Calculated properties

| formula | system | functional | remark | vertical level above valence band of amorphous InGa3Zn2O8 (charge +1 to +2) [eV] | relaxation energy after the vertical transition (charge +1 to +2) [eV] | mass-weighted displacement ΔQ between the charge states (+2/+1) [amu^½ Å] |
|---|---|---|---|---|---|---|
| missing O atom near the interface of amorphous Al2O3 with amorphous InGa3Zn2O8 | within a-Al2O3, 1.9 Å beyond interface 2, first shell of 2 Al | DFT-HSE06 | one site in one model; one charge is only metastable; not converged with the cell's size; a lower structure may be missing; this method missed its lab check; includes rebonding | 1.96 | 2.63 | 18.6 |